Computed values

formula; space group; system; theory; result
Al3 Mn1; P42/mnm; -; r2SCAN; "maximum magnetic moment on an individual atom 1.95 μ_B; spontaneous magnetization 0.00 T; absolute spin polarisation at the Fermi level 0.00 %; energetic preference for ferromagnetism over the lowest-lying alternative ordering -39 meV per magnetic atom"
In1 S2 Sm4; Cmcm; -; r²SCAN+rVV10; volume 27 Å3/atom
Be2 Te3 Zn1; Cc; -; HSE06+D3; ΔEf -0.5 eV/atom
Nb2 S1 Se2; P21/m; -; r2SCAN; compression modulus 78 GPa
Cd1 Mg2 Te3; Cc; -; G0W0@r²SCAN (with r²SCAN's spin-orbit coupling added); "calculated smallest direct gap from G0W0 with spin-orbit coupling 3.02 eV; calculated difference between the direct and fundamental band gaps (G0W0+SOC) 0.00 eV"
Rb2 Se2 Te1; Cmc21; -; HSE06; "calculated direct gap Eg^dir 1.54 eV; calculated SOC-corrected band gap 1.41 eV"
Sb1 Se1 Si1; C2/m; -; r²SCAN+rVV10; compression modulus 23 GPa
C6 Cr21 Mo2; Fm-3m; -; r2SCAN; ΔEf 0.1 eV/atom
Hf1 N1 Ti3; Pm-3m; -; r2SCAN; net magnetization 0.0 μ_B/atom
Fe1 Mg3 O6; P1; -; r2SCAN; ΔEf -2.1 eV/atom
Fe1 Mn1; Pmma; (1 0 2) slab; r2SCAN; E_vac − EF 4.3 eV
δ-Ni2Al3; -; (0001) slab, non-spin-polarized; r2SCAN; E_vac − EF 4.4 eV